Q: What does revPBE give for SrHfP2 (R-3m) (at 1 GPa)?
A: The volume is 22.9 Å³ per atom.

Task: estimate the GGA-PBE result for a sheet of Ge₂MoCrTe₆.
Answer: net magnetic moment 0.60 μB per atom

Q: What does PW91 give for WNb₆C₂N₅ (P3m1) ((0001) in-plane biaxial strain of +1.5%, no out-of-plane cell relaxation)?
A: The density of states within about 0.4 eV of the Fermi level is 0.307 states/eV per atom.

Q: What does GGA-PBEsol give for α-quartz SiO₂ (P3₂21)?
A: The energy relative to the P1 structure is -31.64 meV/atom.

Task: estimate the LDA result for ZrMoN₂ (P6̄m2).
Answer: elastic Debye temperature 617.3 K

Task: estimate the GGA-PBEsol result for AlGa₂PAs₂ (I4̄m2).
Answer: volume 21.9 Å³ per atom

Task: estimate the HSE06+D3(BJ)-ATM result for TiScLu₂O₆ (I4/m).
Answer: largest spin moment on one atom 0.540 μB

Task: estimate the r²SCAN result for GaInS₂ (P4/mmm).
Answer: lowest optical phonon at the zone centre (negative if imaginary) 41.72 cm⁻¹